Calculated properties

| compound | space group | case | theory | remark | equilibrium activation energy of diffusion by Ni vacancies, from its most stable site (Ni-rich) [eV] | equilibrium activation energy of diffusion by Ni vacancies, from its most stable site (Si-rich) [eV] |
|---|---|---|---|---|---|---|
| Ni<sub>2</sub>Si | Pnma, No. 62 | dissolved La, element-rich limits at μ<sub>i</sub> = μ<sub>i</sub>(pure element) or where a vacancy formation energy reaches zero, other compounds neglected | DFT (r2SCAN) | this method missed its lab check; this route is in doubt | 4.25 | 1.09 |